Simulation summary

| Crystal | Space group | Method | Remark | Energy of mixing ΔE_mix (reference states: BP and BAs, both in space group P63mc) [meV/atom] |
|---|---|---|---|---|
| monoclinic B4AsP3 | Cm | r2SCAN+D3(BJ) | doubtful: it includes the strain energy of another functional's geometry | 13.51 |
| B2AsP | Cm | MS-B86bl | - | 16.12 |